Al5As3S3 in Pmm2 | r²SCAN+rVV10 | density: 3.05 g/cm³ | energy above competing phases: 35 meV/atom | cohesive energy: 4.24 eV/atom
OsNiSb4 in C2/m | r²SCAN+rVV10 | density: 9.51 g/cm³ | energy above competing phases: 16 meV/atom | cohesive energy: 4.24 eV/atom | states at Fermi level: 0.32 per eV per atom